compound  case  theory  remark  result
cubic diamond (C)  Ni at a substitutional site, 1×10²⁰ cm⁻³ of defects in the +2 charge state, neglecting phonon-carrier scattering  HSE06 (partly with r2SCAN force constants) + T-matrix and Boltzmann transport  the same calculation in r2SCAN missed its lab check on dopants that give free carriers; from a small supercell, whose images affect the defect strongly  phonon thermal conductivity at 200 K 1070 W/(m K); phonon thermal conductivity at 400 K 566 W/(m K); phonon thermal conductivity at 600 K 479 W/(m K)
gaseous BH(NMe2)  name: (dimethylamido)hydridoboron  binary-encounter-Bethe (BEB) theory on G0W0 levels//ωB97X-D3(BJ)  not checked against measurements  total electron impact ionisation cross-section at 50 eV 10.2 Å²; total electron impact ionisation cross-section at 70 eV 10.7 Å²; total electron impact ionisation cross-section at 100 eV 10.4 Å²; total electron impact ionisation cross-section at 200 eV 8.13 Å²; total electron impact ionisation cross-section at 500 eV 4.74 Å²; total electron impact ionisation cross-section at 1000 eV 2.86 Å²